Calculated properties

hexagonal ordered W0.75Mo0.25O2 (P-6m2) by rVV10 -> compression modulus 110 GPa
rhombohedral ordered Hg0.5Zn0.5S0.5Se0.5 (R3m) by RPBE -> reciprocal of the direction-averaged inverse hole effective mass 0.129 m_e, G_VRH 19.34 GPa, Young's modulus (Voigt–Reuss–Hill average) 52.06 GPa, C11 88.83 GPa, C12 43.66 GPa
rhombohedral ordered CdSn0.5Ge0.5O3 (R3) by MACE-MPA-0 (machine-learned potential) -> lowest optical phonon frequency at Γ (imaginary shown as negative) 78.91 cm^-1
gallium arsenide (GaAs) by LAK -> G_VRH 47.13 GPa, Young's modulus (Voigt–Reuss–Hill average) 114.5 GPa, C11 111.2 GPa, C12 44.88 GPa, C44 59.65 GPa; vs experimental value: shear modulus 46.6 GPa, Young's modulus 116 GPa, C11 119 GPa (300 K), C12 53.8 GPa (zincblende, 300 K, recommended value), C44 60.3 GPa (zincblende)
monoclinic Zn2PI (Cm), lattice fixed to that of Mn2PI by DFT (PBE) -> ⟨d_NN⟩ 2.540 Å, ⟨d⟩ from the Zn site to its 3 NNs 2.476 Å
hexagonal RbGaSiO4 (P6_3) by DFT (PBE) -> electron effective mass 0.45 m_e
orthorhombic Fe4Ni (Fmmm), +1% biaxial strain parallel to (001) by MACE-MPA-0 (machine-learned potential) -> volume per atom 12.0 Å³ per atom
tetragonal ordered Zn2Sn0.5Si0.5O4 (I-4), -1.5% biaxial strain parallel to (110) by DFT (PBEsol) -> lowest optical phonon frequency at Γ (imaginary shown as negative) 73.80 cm^-1
gallium selenide (GaSe), two-dimensional (2D) nanosheet by SCAN -> theoretical E_g^dir 2.537 eV
rhombohedral Pb2CuB2O6 (R-3m), pressure: 12 GPa by PW91 -> DOS near E_F (about ±0.4 eV) 0.202 states/eV per atom, spin polarisation in the vicinity of the Fermi level -82.34 %, largest single-site spin moment (m_max) 0.661 Bohr magnetons
HfZrS2Se2, sheet by GLLB-SC -> theoretical E_g^dir 1.634 eV
monoclinic In3Ga2AlN6 (Cm) by DFT (PBE) -> theoretical bandgap 0.75 eV